Computed values

Task: estimate the r²SCAN result for SrTa2N2 (R-3m).
Answer: bulk modulus B 204 GPa

Task: estimate the r²SCAN result for Fe3 Ni4 (I4/mmm, No. 139).
Answer: net spin moment 1.6 μ_B/atom

Q: What does B3LYP give for Al17 Au18 P1 S36 (P3̄m1, No. 164)?
A: The mean atomic volume is 20 A^3/atom.

Q: What does HSE give for Al2 Be1 Cu2 S6 Se4 Zn5 (C2, No. 5)?
A: The calculated Eg (direct) is 2.84 eV, the calculated density is 4.25 g/cm^3 and the energy above the lowest-energy combination of other phases is 28 meV atom⁻¹.